DFT results

bare Ni(111) surface, ordered monolayer of the thiol C11H24S (R-SH → RS* + ½ H2, R = undecyl), 5.5 molecules per nm², 2 per cell by r²SCAN+rVV10 on rev-vdW-DF2 geometries (remark: this kind of calculation missed its lab check; such changes were mostly too negative) => ΔWF upon coating -1.73 eV
bare RuAl(110), ordered monolayer of the alcohol C10H5F17O (R-OH → RO* + ½ H2, R = 1H,1H,2H,2H-perfluorodecyl), 2.28 molecules per nm², 2 per cell by BEEF-vdW on rev-vdW-DF2 geometries (remark: this kind of calculation missed its lab check; r2SCAN+rVV10's magnetism here may be an artefact; such changes were mostly too negative) => ΔWF upon coating -0.72 eV
adsorbate-free wurtzite-structure ZnO(10-10), ordered monolayer of the alcohol C4H10O (R-OH → RO* + H*, R = butyl, H* on a surface anion), 4.47 molecules per nm², 3 per cell by rev-vdW-DF2 (remark: this kind of calculation missed its lab check; such changes were mostly too negative; protons moved, so the layer isn't quite the equation's product) => work function change upon coating (vacuum level shift, no band bending) -1.22 eV
pristine (010) surface of β-Ga2O3, ordered monolayer of the thiol C8H18S (R-SH → RS* + H*, R = octyl, H* on a surface anion), 1.46 molecules per nm², 1 per cell by r²SCAN+rVV10 on rev-vdW-DF2 geometries (remark: this kind of calculation missed its lab check; such changes were mostly too negative) => work function change upon coating (vacuum level shift, no band bending) -1.32 eV
bare (110)-oriented NiAl surface, ordered monolayer of the thiol C12H26S (R-SH → RS* + ½ H2, R = dodecyl), 3.46 molecules per nm², 2 per cell by optB88-vdW on rev-vdW-DF2 geometries (remark: this kind of calculation missed its lab check; such changes were mostly too negative; noisy by about 0.05 eV) => ΔWF upon coating -1.02 eV
bare Al(111) surface, ordered monolayer of the amine C4H11N (R-NH2 → RNH2*, R = butyl), 4.84 molecules per nm², 1 per cell by BEEF-vdW on rev-vdW-DF2 geometries (remark: this kind of calculation missed its lab check; such changes were mostly too negative; a thicker slab binds a little more weakly; its size may be too small, as electrons can leak through the layer) => ΔWF upon coating -2.35 eV
(001) face of bare monoclinic ZrO2, ordered monolayer of the alcohol C10H5F17O (R-OH → RO* + H*, R = 1H,1H,2H,2H-perfluorodecyl, H* on a surface anion), 2.48 molecules per nm², 2 per cell by optB88-vdW on rev-vdW-DF2 geometries (remark: this kind of calculation missed its lab check; such changes were mostly too negative; the surface may rebuild to a lower form) => work function change upon coating (vacuum level shift, no band bending) -0.47 eV
hydroxylated α-Al2O3(0001) surface with 15.3 bridging OH groups per nm², ordered monolayer of the aminosilane C15H35NOSi (O-H* + R-SiMe2(NMe2) → O-SiMe2R* + HNMe2, R = 11-hydroxyundecyl), 2.56 molecules per nm², 2 per cell by optB88-vdW on rev-vdW-DF2 geometries (remark: this kind of calculation missed its lab check; such changes were mostly too negative) => work function change upon coating (vacuum level shift, no band bending) -0.38 eV
bare Ir(111), ordered monolayer of the phosphonic acid C11H25O4P (R-PO(OH)2 → RPO3H* + ½ H2, R = 11-hydroxyundecyl), 3.93 molecules per nm², 1 per cell by optB88-vdW on rev-vdW-DF2 geometries (remark: this kind of calculation missed its lab check; such changes were mostly too negative; noisy by about 0.05 eV) => ΔWF upon coating -1.87 eV
bare Pt(111) surface, ordered monolayer of the phosphonic acid C2H7O3P (R-PO(OH)2 → RPO3H* + ½ H2, R = ethyl), 5 molecules per nm², 1 per cell by r²SCAN+rVV10 on rev-vdW-DF2 geometries (remark: this kind of calculation missed its lab check; such changes were mostly too negative; includes a rearrangement of the surface) => ΔWF upon coating -2.32 eV
bare Pd(111) surface, ordered monolayer of the amine C10H6F17N (R-NH2 → RNH2*, R = 1H,1H,2H,2H-perfluorodecyl), 3.05 molecules per nm², 1 per cell by optB88-vdW on rev-vdW-DF2 geometries (remark: this kind of calculation missed its lab check; r2SCAN+rVV10's magnetism here may be an artefact; such changes were mostly too negative; noisy by about 0.05 eV) => ΔWF upon coating -0.98 eV
bare (10-10)-oriented AlN surface, ordered monolayer of the phosphonic acid C10H6F17O3P (R-PO(OH)2 → RPO3H* + H*, R = 1H,1H,2H,2H-perfluorodecyl, H* on a surface anion), 2.59 molecules per nm², 2 per cell by BEEF-vdW on rev-vdW-DF2 geometries (remark: this kind of calculation missed its lab check; such changes were mostly too negative; protons moved, so the layer isn't quite the equation's product) => work function change upon coating (vacuum level shift, no band bending) 2.36 eV
bare rutile TiO2(110), ordered monolayer of the phosphonic acid C11H25O4P (R-PO(OH)2 → RPO3H* + H*, R = 11-hydroxyundecyl, H* on a surface anion), 2.61 molecules per nm², 1 per cell by optB88-vdW on rev-vdW-DF2 geometries (remark: this kind of calculation missed its lab check; sensitive to the slab's thickness; such changes were mostly too negative) => work function change upon coating (vacuum level shift, no band bending) -0.42 eV
bare Ag(111) surface, ordered monolayer of the amine C18H39N (R-NH2 → RNH2*, R = octadecyl), 4.63 molecules per nm², 1 per cell by r²SCAN+rVV10 on rev-vdW-DF2 geometries (remark: this kind of calculation missed its lab check; such changes were mostly too negative) => ΔWF upon coating -2.46 eV
bare Nb(110) surface, ordered monolayer of the phosphonic acid C4H11O3P (R-PO(OH)2 → RPO3H* + ½ H2, R = butyl), 3.72 molecules per nm², 2 per cell by BEEF-vdW on rev-vdW-DF2 geometries (remark: this kind of calculation missed its lab check; such changes were mostly too negative) => ΔWF upon coating -1.97 eV
bare rutile GeO2(110), ordered monolayer of the alcohol C4H10O (R-OH → RO* + H*, R = butyl, H* on a surface anion), 3.74 molecules per nm², 2 per cell by optB88-vdW on rev-vdW-DF2 geometries (remark: this kind of calculation missed its lab check; sensitive to the slab's thickness; such changes were mostly too negative; protons moved, so the layer isn't quite the equation's product) => work function change upon coating (vacuum level shift, no band bending) -2.29 eV
bare Rh(111) surface, ordered monolayer of the phosphonic acid C18H39O3P (R-PO(OH)2 → RPO3* + H2, R = octadecyl), 3.22 molecules per nm², 1 per cell by optB88-vdW on rev-vdW-DF2 geometries (remark: this kind of calculation missed its lab check; such changes were mostly too negative; noisy by about 0.05 eV) => ΔWF upon coating -0.77 eV
bare (100)-oriented MgO surface, ordered monolayer of the thiol C18H38S (R-SH → RS* + H*, R = octadecyl, H* on a surface anion), 4.55 molecules per nm², 2 per cell by optB88-vdW on rev-vdW-DF2 geometries (remark: this kind of calculation missed its lab check; such changes were mostly too negative; protons moved, so the layer isn't quite the equation's product) => work function change upon coating (vacuum level shift, no band bending) 0.64 eV
bare (100)-oriented TiN surface, ordered monolayer of the thiol C11H22S (R-SH → RS* + ½ H2, R = undec-10-enyl), 3.74 molecules per nm², 1 per cell by r²SCAN+rVV10 on rev-vdW-DF2 geometries (remark: this kind of calculation missed its lab check; such changes were mostly too negative) => ΔWF upon coating 1.33 eV